* wurtzite aluminum nitride [P63mc], Cd_Al, total magnetic moment 1 μB for q = 0 and 0 μB for q = -1: DFT-HSE06 (remark: such energies were too low in their lab check) photon energy of vertical emission on electron capture at charge 0, if radiative 3.99 eV, vertical electron photoionization energy of the defect in charge state -1 5.14 eV, classical (Franck-Condon) emission energy for radiative hole capture at charge -1 0.46 eV, vertical absorption energy for exciting a valence band electron to the defect at charge 0 1.60 eV
* single gas-phase pair of neutral Cl and Rb atoms, lowest-lying state found, unrestricted orbitals: scalar-relativistic r2SCAN expectation value of S² at a separation of 1.8 Å 0.00, expectation value of S² at a separation of 2 Å 0.00, expectation value of S² at a separation of 2.2 Å 0.00
* silicon carbide [P63mc], N substituting for C at the Si-core basal-plane 90° Shockley partial, 4H polytype, Burgers vector 1/3⟨1-100⟩, line along ⟨11-20⟩, glide plane (0001), core structure: glide set, with the double-period reconstruction, one defect per 12.3 Å of line: HSE06 on r2SCAN geometries (remark: the same calculation in r2SCAN missed its lab check in Si) binding energy to the dislocation in charge state +1 (positive = attractive) 0.35 eV
* loss of one O atom from adsorbed HCO to the Rh(111) surface, leaving CH* and O*, at a carbon precoverage of 4.0 atoms per nm², periodic surface cell of 1.01 square nanometres: optB88-vdW//rev-vdW-DF2 (remark: not checked against measurements) reaction energy with each species adsorbed separately 0.04 eV
* pseudomorphic V on Ta(110): r2SCAN+rVV10 misfit strain εm of the film, referenced to its own bcc (110) (tensile positive) 10.7 %
* Ru_i in amorphous Nb2O5, average of the lowest-energy sites of the cells: DFT-r2SCAN (remark: not checked against measurements; a learned potential made the glass) (4+/3+) transition level above the valence band 1.43 eV
* gas-phase ion-pair formation e⁻ + SnMe2(OH)2 → SnMe2(OH)⁺ + OH⁻ + e⁻: CCSD(T)//ωB97X-D3(BJ) (remark: not checked against measurements) thermochemical threshold at 0 K 9.01 eV
* Cu(dmap)2 adsorbed on Al-terminated θ-CuAl2(001) precovered with 5.5 CH3 per nm², 1.83 nm² cell, dmap: 1-dimethylamino-2-propoxide: rev-vdW-DF2 (remark: the surface itself rearranges; the layer rearranges into a higher form than its reference, and a lower one may exist) shortest interfacial Cu–Al bond, adsorbate Cu to surface Al 2.39 angstrom, shortest interfacial O–Al bond, adsorbate O to surface Al 1.82 angstrom, length of the longest C-C bond within the adsorbed species 1.54 angstrom, adsorbate Cu–O bond length 2.13 angstrom, length of the longest C-O bond within the adsorbed species 1.46 angstrom, length of the longest C-N bond within the adsorbed species 1.49 angstrom
* gas-phase reaction Hf(CF3)(NMe2)3 → Hf(CF3)(NMe2)2 + NMe2: a collision-limit estimate on PBE0-D3(BJ) (remark: not checked against measurements; a species has a lower, rearranged form) log10 of an upper bound on the high-pressure rate constant in s⁻¹ at 200 °C -23.7, log10 of an upper bound on the high-pressure rate constant in s⁻¹ at 300 °C -16.0, log10 of an upper bound on the high-pressure rate constant in s⁻¹ at 400 °C -10.6
* migration of the H atom from a deeper site toward the Al-terminated (110) surface of Al3Ta, the most weakly bound atom of an adsorbed layer of 10.0 H atoms/nm² (7 per cell), with the others left on the surface, from its most stable site up to 2.15 Å deep to that on the surface, no tunneling: rev-vdW-DF2 + harmonic transition-state theory (remark: not checked against measurements) log₁₀ k (T = 200 °C, k in s⁻¹) 11.0, log₁₀ k (T = 300 °C, k in s⁻¹) 11.4, log₁₀ k (T = 400 °C, k in s⁻¹) 11.7
* gaseous SnMe3(Me-amd), name: (N,N'-dimethylacetamidinato)trimethyltin: binary-encounter-Bethe (BEB) theory on Hartree-Fock orbitals with an ωB97M-V threshold (remark: not checked against measurements) peak total electron-impact ionisation cross-section 27.1 Å², electron ionization (EI) cross-section peak energy 73 eV
* a free-standing (-111) film of 5 cation layers cut from monoclinic (P21/c) Hf0.5Zr0.5O2, Hf and Zr in alternate planes, with 3 NH3 taken up on each face per 44 Å² cell: LDA on r2SCAN+rVV10 geometries (remark: not checked against measurements; sensitive to the arrangement of H) magnitude of the vacuum potential step across the slab 0.03 eV
* the reaction Al(CH3CH(CH2)CH3)3I* → Al(CH3CH(CH2)CH3)2I* + CH3CH(CH2)CH3* on Al/Sc-terminated Al3Sc(111): rev-vdW-DF2 breaking Al-C bond distance at the TS 2.47 angstrom, modulus of the imaginary harmonic frequency of the transition structure on a rigid slab 139 1/cm, Bader charge on the adsorbate in the transition state (net) -0.75 e, ZPE correction to the forward barrier -0.02 eV
* tetragonal rutile stannic oxide, Au_Sn: r2SCAN with HSE06 band edges (remark: a further charge may be stable) highest stable defect charge state 1 e, lower end of the stable charge-state range 0.00 e
* α-PbO2-type TiO2 with 2 La for Ti and 1 Mo for Ti in 8 formula units, lowest arrangement found, stress-free: HSE06 on r2SCAN+rVV10 geometries (remark: the same calculation in r2SCAN+rVV10 missed its lab check; the rutile cell is partly reconstructed; the α-PbO2-type cell is partly reconstructed; these methods wrongly put other TiO2 phases below rutile; the α-PbO2-type cell's phonons weren't tested) ΔE_tot w.r.t. the rutile-type phase -166.5 meV per formula unit
* bare β-Ga2O3(010), ligand transfer O* + SOCl2 → O-SOCl* + Cl*, which hands Cl to a top Ga atom (originally bonded to 3 O), 1.37 nm² cell: r2SCAN+rVV10 (remark: the surface is metastable, as it has a lower form) zero-point vibrational energy correction to the barrier from the adsorbed state -0.01 eV, ZPE correction to ETS (referenced to separated reactants) 0.02 eV, zero-point energy change upon adsorption prior to reaction 0.03 eV, reaction ZPE change, ΔZPE_rxn (product minus separated reactants) 0.05 eV